Computed values

cubic indium phosphide in #216 by GGA-PBE => cell length a 5.959 Å; vs measured: a = 5.87 Å (cubic, single crystal)
w-indium nitride by optB86b-vdW => calculated band gap 0.0 eV; vs measured: band gap = 0.7 eV (approximate)
LaSbTe (100) in #129, 8.8 Å slab by GGA-PBE => E<sub>surf</sub> 0.6 J/m^2
LiAg3Cl4 in C2/m by GGA-PBE => mean atomic volume 21 Å³/atom
carbon (C) in #227, neutral Li<sub>i</sub> center, 32-atom cell, chemical potentials of the pure elements by GGA-PBE => formation energy E<sub>f</sub> 8.3 eV
Na2LiTlTe3 in P4/mmm by GGA-PBEsol => mean atomic volume 33 Å³/atom
Li<sub>4</sub>SO in #123 by GW (G₀W₀@PBE) => calculated band gap 4.7 eV
rutile tungsten dioxide (100) in #136, 9.9 Å slab by BLYP (remark: doubtful: it includes the strain energy of another functional's geometry) => E<sub>surf</sub> 1.5 J/m^2